Calculated properties

(221) Ho2MgGe2 surface (space group P4/mbm) by DFT-r2SCAN => surface formation energy 1.4 J m⁻²
(041) ScZr2Ni surface (space group Cmcm), ISPIN = 1 by DFT-r2SCAN => surface formation energy 1.7 J m⁻²
(1-10) Ba8GaRh7F40 surface (space group P-1) by DFT-r2SCAN => surface formation energy 0.2 J m⁻²
(110) ZnMnSi2O6 surface (space group C2/c) by r2SCAN+U => surface formation energy 0.9 J m⁻²
(121) MgAlBO4 surface (space group Pnma) by DFT-r2SCAN => surface formation energy 1.6 J m⁻²
YScO3 (space group Pnma), (121) surface by DFT-r2SCAN => surface formation energy 1.4 J m⁻²
Li2TeCl6 (space group P-31m), (0001) surface by r2SCAN+D4 => surface formation energy 0.1 J m⁻²
B2 ScAl (space group Pm-3m), (210) surface by DFT-r2SCAN => surface formation energy 1.6 J m⁻²
(331) Fe3Pd surface (space group Fm-3m) by DFT-r2SCAN => surface formation energy 2.1 J m⁻²
(10-12) ordered Cs0.25K0.75 surface (space group P63/mmc) by r2SCAN+rVV10 => surface formation energy 0.1 J m⁻²
(0001) Mg4Pt2AlSi surface (space group P-6m2) by DFT-r2SCAN => surface formation energy 0.9 J m⁻²
Sr8Ta15NbO48 (space group P1), (1-10) surface by DFT-r2SCAN => surface formation energy 1.2 J m⁻²
(001) ordered Mg0.2Hg0.4Cd0.4Te surface (space group I-4m2) by r2SCAN+rVV10 (remark: may be polar) => surface formation energy 1.1 J m⁻²
(21-32) Tb5NiPb3 surface (space group P63/mcm), ISPIN = 1 by DFT-r2SCAN => surface formation energy 1.1 J m⁻²
LuYO2(O2) (space group Cm), (201)-oriented surface by DFT-r2SCAN => surface formation energy 1.1 J m⁻²
(20-21) YPdSn surface (space group P-62m) by DFT-r2SCAN => surface formation energy 1.2 J m⁻²
(102) NaCaAs surface (space group P4/nmm) by r2SCAN+rVV10 (remark: perhaps lowered by a distortion) => surface formation energy 0.4 J m⁻²
(10-10) ZnInON surface (space group P3m1) by r2SCAN+rVV10 (remark: may be polar) => surface formation energy 1.5 J m⁻²
(001) RbGd2AgS4 surface (space group Cmcm) by r2SCAN+rVV10 => surface formation energy 0.7 J m⁻²
(130) SrNiAl4 surface (space group Cmcm), ISPIN = 1 by DFT-r2SCAN (remark: perhaps lowered by a distortion) => surface formation energy 1.0 J m⁻²
Ni3B (trinickel boride) (space group Pnma), (021)-oriented surface, ISPIN = 1 by DFT-PBEsol => surface formation energy 2.7 J m⁻²
(10-11) HfNi3 surface (space group R-3m), ISPIN = 1 by r2SCAN+rVV10 => surface formation energy 2.9 J m⁻²
(110) TiW3 surface (space group Immm) by DFT-r2SCAN => surface formation energy 3.4 J m⁻²
CdTiO3 (space group Pna21), (010) surface by r2SCAN+rVV10 => surface formation energy 1.2 J m⁻²
(10-11) Dy2Fe14Al3 surface (space group R-3m) by DFT-r2SCAN => surface formation energy 1.8 J m⁻²
HfTi2O6 (space group C2/m), (001) surface by DFT-r2SCAN => surface formation energy 1.0 J m⁻²
InAlO2 (space group Pbca), (021) surface by DFT-r2SCAN => surface formation energy 0.8 J m⁻²
(001) Tl2HfTe3 surface (space group P21/m) by DFT-r2SCAN => surface formation energy 0.1 J m⁻²
La2Au3Ge (space group Fmmm), (101) surface by DFT-r2SCAN => surface formation energy 1.1 J m⁻²
(113) BiMg7Ta16O48 surface (space group Fmmm) by DFT-r2SCAN => surface formation energy 1.4 J m⁻²
(101) ZrTaSi surface (space group Pnma) by DFT-r2SCAN => surface formation energy 2.3 J m⁻²
(0001) 2H-niobium disulfide surface by r2SCAN+rVV10 => surface formation energy 0.2 J m⁻²